crystal  space group  case  theory  remark  surface energy (chemical potentials midway between the pure elements' limits) [J/m2]
cubic TiN  Fm-3m, cubic  (7 11 9)-oriented surface, unreconstructed, vicinal to Ti-terminated (111), second-lowest-energy step-edge termination (PBEsol, midway chemical potentials), least-coordinated atom Ti with 2 neighbours, stoichiometric  PBEsol  not checked against measurements  3.97